Calculated properties

Q: What does MACE-MPA-0 (machine-learned potential) give for Pb2Ge3C in Cm?
A: The V/N is 24.2 Å3/atom.

Q: What does PBEsol give for RuCoNiAl3 in P4mm (+1% biaxial strain in the (001) plane) (remark: doubtful)?
A: The ω_p ∥ c is 3.422 eV.

Task: estimate the optB88-vdW result for Hf2SSe2Te in P3m1.
Answer: V/N 25.9 Å3/atom

Q: What does r2SCAN+rVV10 give for Ba2MgCdAu4Zn4 in C2/m (in the Ba2MgInAu4Zn4 lattice)?
A: The calculated electronic band gap is 0.00 eV.

Q: What does HSE06 give for Al4P2AsSb in I-4?
A: The V/N is 23.1 Å3/atom.

Q: What does EV93 give for InGaAlP3 in Cm?
A: The calculated minimum direct band gap is 2.158 eV.

Q: What does PET-OMAD-S (machine-learned potential) give for KInO2 in P63/mmc (remark: without LO-TO splitting)?
A: The highest-frequency Γ mode without LO–TO splitting is 491 cm⁻¹.

Q: What does Stillinger-Weber (force field) give for CdHgZn2Te4 in Cm (+2% strain along the [100] axis, no transverse cell relaxation)?
A: The strain energy per atom is 3.012 meV atom⁻¹ and the stress along the uniaxial loading direction (positive for tension) is 1.575 GPa.

Task: estimate the LDA+SOC result for Mg4TaNbN6 in C2 (remark: doubtful: it includes the strain energy of another functional's geometry).
Answer: E_form -1.35 eV/atom

Q: What does PBEsol give for Ir2Ni in P-3m1 ([11-20] axis strained uniaxially by +2%)?
A: The V/N is 13.1 Å3/atom.

Q: What does revPBE0+SOC give for CsKNa2Te2 in P-3m1?
A: The calculated minimum direct band gap is 3.451 eV.

Q: What does LDA give for In2Te5 in I4/m (remark: without LO-TO splitting)?
A: The highest-frequency Γ mode without LO–TO splitting is 192 cm⁻¹.

Q: What does r2SCAN+SOC give for Ti5Pt3 in Cmmm?
A: The V/N is 15.7 Å3/atom.

Q: What does HSE06+BSE give for RbKO in F-43m?
A: The median optical transition energy E_med is 5.692 eV.

Task: estimate the r2SCAN result for Sc2HfTe4 in Cmmm ((001)-plane biaxial strain: -1%).
Answer: unit-cell edge length a 8.303 Å, b 11.43 Å, lattice constant c 4.085 Å, ρ 6.669 g cm⁻³, nearest-neighbor distance averaged over all atoms 2.883 Å and d_min(Te–first shell) 2.859 Å

Task: estimate the SCAN result for SrMgPdGe2 in I-4m2 (remark: doubtful: it includes the strain energy of another functional's geometry).
Answer: E_form -0.67 eV/atom

Q: What does PBE0 give for Al4N2PAs in I-4?
A: The calculated electronic band gap is 2.64 eV.

Q: What does LAK give for AgSbS in Pnma (remark: doubtful: it includes the strain energy of another functional's geometry)?
A: The E_form is -0.23 eV/atom.

Task: estimate the rSCAN result for Ag3AlGa2Se6 in C2 (remark: doubtful: it includes the strain energy of another functional's geometry).
Answer: AgAlSe2–AgGaSe2 mixing energy (P-4m2 endmembers as reference) 1.007 meV atom⁻¹

Q: What does PBEsol give for AgInSe2O8 in C2/m (remark: doubtful)?
A: The directionally averaged hole effective mass (harmonic mean) is 3.417 m₀.

Task: estimate the HSE06+BSE result for gamma-Mg2SiO4 (ε_biax = -3.6% in the (001) plane, all other strains zero).
Answer: n(589 nm) with excitonic effects 1.748
As measured, unstrained Mg2SiO4 (olivine) has a refractive index of 1.651 (at 589 nm, mean index).

Task: estimate the TPSS result for Si3C in Imm2 (ε_biax = -4.5% in the (001) plane, all other strains zero).
Answer: density of states within about 0.2 eV of the Fermi energy 0.196 states/eV per atom

Task: estimate the r2SCAN result for BeCd2ZnSe4 in R3m.
Answer: frequency of the lowest Γ-point optical mode (negative values denote imaginary frequencies) 27.09 cm⁻¹, average high-frequency dielectric constant 6.300 and static refractive index n(0) averaged over directions 2.510

Q: What does N12 give for InSeO3F in P2_1/m (remark: doubtful: it includes the strain energy of another functional's geometry)?
A: The E_form is -1.43 eV/atom.

Task: estimate the r2SCAN result for Ti2Cu3 in C2/m (in the Ti2Pd3 lattice).
Answer: density of states within about 0.2 eV of the Fermi energy 1.099 states/eV per atom, ħω_p (directional average) 2.954 eV and mean ρ_0 × λ over crystal directions 14.67 10⁻¹⁶ Ω m²

Q: What does LDA give for ScNiBi in F-43m (on the lattice of YNiBi)?
A: The largest local spin magnetic moment μ_spin is 0.000 Bohr magnetons.

Task: estimate the rVV10 result for YSbOS2 in P4/nmm (in the BiSbOS2 lattice) (remark: without LO-TO splitting).
Answer: highest-frequency Γ mode without LO–TO splitting 500 cm⁻¹

Task: estimate the vdW-DF3-opt2 result for Pt5Se6Te4 in P3m1 (+2.25% strain along the [11-20] axis, no transverse cell relaxation).
Answer: density of states within about 0.4 eV of the Fermi energy 0.352 states/eV per atom

Task: estimate the r2SCAN result for In2SbGaAlAs5 in Cm.
Answer: V/N 26.8 Å3/atom

Task: estimate the r2SCAN result for Mg4VO5 in I4/m (remark: not the ground state).
Answer: magnetic moment 0.30 μ_B/atom

Q: What does PET-OMat-S (machine-learned potential) give for Rb2PbAs2 in Ibam?
A: The Debye temperature (elastic) is 97.52 K.

Q: What does r2SCAN give for Ga4AsSb3 in P3m1?
A: The E_form is -0.25 eV/atom.